1. Cu at the (20-21)[1-210] symmetric tilt grain boundary in hcp Ru, 1.39 solute atoms per nm²: PBEsol (remark: the same calculation in r2SCAN missed its lab check) min. E<sub>seg</sub>, E(most stable segregation site) − E(most stable site in bulk Ru) -0.55 eV